Computed values

We ran GGA-PBE on a (110) film of AuCu intermetallic (thickness ≈ 10 Å, Ga substituted for the outermost Au) and found that its work function is 4.4 eV.
When the (110) surface of RuFe2Pd (space group P4/mmm) (4.2 Å film) is calculated with GGA-PBEsol (remark: not the ground state), the work function is 4.8 eV.
When the (110) surface plane of CoNiSi2 (cobalt nickel silicide) (space group P4/mmm, #123) (film thickness 11.8 Å) is calculated with r²SCAN+rVV10, the work function is 4.9 eV.
We ran BLYP on the (100) surface plane of TiSi2-type titanium digermanide (film thickness 5.0 Å) and found that its work function is 3.4 eV.
When a (100) film of calcium monosilicide (thickness ≈ 11 Å, Sr substituted for the outermost Ca) is calculated with GGA-PBEsol, the work function is 3.2 eV.
We ran GGA-PBE on a (11-20) film of Si3C (thickness ≈ 8 Å, Sn substituted for the outermost Si) and found that its work function is 4.0 eV.
Experiment gives TiC (Fm-3m) a work function of 3.35 eV (thermionic emission). When the (0001) surface plane of titanium carbide (space group P63/mmc, #194) (film thickness 12.9 Å) is calculated with rVV10, the work function is 4.4 eV.
We ran GGA-PBEsol on the (010) surface plane of α-zirconium monosilicide (space group Pnma, #62) (film thickness 7.5 Å) and found that its work function is 3.6 eV.
In the lab, TiSi2 (Fddd) shows a work function of 4 eV. We ran GGA-PBEsol on the (001) surface plane of C49-titanium disilicide (film thickness 7.2 Å) and found that its work function is 4.5 eV.
When the (010) surface of HfZr2CN2 (space group Immm) (4.6 Å film) is calculated with GGA-PBE, the work function is 2.5 eV.
We ran GGA-PBEsol on the (11-20) surface plane of tantalum phosphide (space group P-6m2, #187) (film thickness 6.6 Å) and found that its work function is 4.2 eV.
We ran LDA on the (110) surface of B2 ZrRu (space group Pm-3m) (18.3 Å film) and found that its work function is 4.4 eV.
We ran LDA on a sheet of titanium disulfide (space group P-3m1, #164) (5L) and found that its work function is 6.1 eV.
When the (110) surface plane of CoAg2Cu intermetallic (space group P4mm, #99) (film thickness 3.8 Å) is calculated with GGA-PBEsol, the work function is 4.7 eV.
When the (110) surface plane of half-Heusler HfNiSi (film thickness 10.1 Å) is calculated with GGA-PBEsol, the work function is 4.1 eV.
When sulfur replacing arsenic (S(As)) (3-fold site) in a sheet of arsenic telluride (S doping level: 8.33%) is calculated with AM05, the work function is 4.5 eV.